According to TASK, O vacancy with added N near the amorphous HfO2/amorphous In3GaZn2O8 interface (at a depth of 2.9 Å in amorphous In3GaZn2O8 from interface 1) (remark: one site in one model; shallow levels aren't counted; includes a wider rearrangement of the stack) has a stable charge with the Fermi level at the VBM of amorphous In3GaZn2O8 of 3 e and a stable charge with the Fermi level at the CBM of amorphous In3GaZn2O8 of -1 e.
According to TASK, In vacancy with added H near the amorphous Al2O3/amorphous In3GaZn2O8 interface (at a depth of 2.3 Å in amorphous In3GaZn2O8 from interface 1) (remark: one site in one model; shallow levels aren't counted; the passivant doesn't stay bonded at the defect; the defect moves or rebonds away from this site; includes a wider rearrangement of the stack) has a stable charge with the Fermi level at the VBM of amorphous In3GaZn2O8 of 1 e and a stable charge with the Fermi level at the CBM of amorphous In3GaZn2O8 of -2 e.